DFT results

HSE06 run on ferroelectric orthorhombic HfO2, F–F defect pair (F_O–F_O), charge +1, spin 1/2, on the O site with 3 Hf at a mean 2.10 Å and the O site with 3 Hf at a mean 2.10 Å, about C1 symmetry, nucleus: Hf with 5 O at 2.05 to 2.31 Å and 2 F at 2.17 to 2.31 Å, with the most spin (remark: hardly checked against measurements for such a metal; this charge is never the stable one; the electron may be partly the host's own; the orbital term is left out, and may be large; the isotropic part lacks core polarization) finished: hafnium-177 hyperfine interaction tensor eigenvalue closest to zero = -1.34 MHz, ¹⁷⁷Hf A-tensor eigenvalue of intermediate magnitude = -20.7 MHz, principal component of A(¹⁷⁷Hf) with the largest absolute value = -27.4 MHz